Calculated properties

Within perturbation theory (r2SCAN), monoclinic BaS2Sn [P21/c, no. 14] is found to have an electronic permittivity, as AMSET was given it of 6.5.

Within perturbation theory (r2SCAN), tetragonal Ag2AlGaTe4 [I-4, no. 82] is found to have an electronic permittivity, as AMSET was given it of 8.7.

Within perturbation theory (r2SCAN), triclinic AlCu2InS2Se2 [P1, no. 1] is found to have an electronic permittivity, as AMSET was given it of 7.6.

cubic BeHg3Te4 [P-43m, no. 215] was studied in perturbation theory (r2SCAN), where its electronic permittivity, as AMSET was given it equals 11.6.

rhombohedral I3IrTe6 [R-3c, no. 167] (temperature: 600, bands: hse06, carriers: holes, doping: 19) was studied in perturbation theory (r2SCAN), where its electronic permittivity, as AMSET was given it equals 12.3.

Within perturbation theory (r2SCAN), monoclinic Li2S3Sn [Cc, no. 9] is found to have an electronic permittivity, as AMSET was given it of 4.4.

Within perturbation theory (r2SCAN), InGeTe3 [P-31m] is found to have an electronic permittivity, as AMSET was given it of 11.8.

orthorhombic InNaSn2 [P212121, no. 19] (temperature: 300, bands: hse06, carriers: electrons, doping: 19) was studied in perturbation theory (r2SCAN), where its electronic permittivity, as AMSET was given it equals 21.1.

Within perturbation theory (r2SCAN), trigonal Mo2Se3Te [P3m1, no. 156] is found to have an electronic permittivity, as AMSET was given it of 13.8.

monoclinic Mg3SeTe2 [Cc, no. 9] was studied in perturbation theory (r2SCAN), where its electronic permittivity, as AMSET was given it equals 4.8.

monoclinic AsS2 [P21, no. 4] was studied in perturbation theory (r2SCAN), where its electronic permittivity, as AMSET was given it equals 7.4.

Within perturbation theory (r2SCAN), monoclinic Na2S3Zr [C2/m, no. 12] is found to have an electronic permittivity, as AMSET was given it of 5.6.

orthorhombic Br4KTl [Pnna, no. 52] was studied in perturbation theory (r2SCAN), where its electronic permittivity, as AMSET was given it equals 3.5.

Within perturbation theory (r2SCAN), hexagonal Ba3C3IrN3 [P63/m, no. 176] is found to have an electronic permittivity, as AMSET was given it of 5.6.

tetragonal AgFSrTe [P4/nmm, no. 129] was studied in perturbation theory (r2SCAN), where its electronic permittivity, as AMSET was given it equals 5.7.

orthorhombic AlCuHg2Te4 [Pmn21, no. 31] was studied in perturbation theory (r2SCAN), where its electronic permittivity, as AMSET was given it equals 10.7.